Simulation summary

According to hybrid DFT (HSE06), missing O atom near the interface of amorphous Al2O3 with amorphous InGaZnO4 (2.4 angstroms inside the InGaZnO4 (amorphous) from interface 1) (remark: one site in one model; shallow levels aren't counted; a nearby site is lower; a lower state of another sort isn't counted; a lower structure may be missing) has a stable charge across the gap of amorphous InGaZnO4 of 2 e.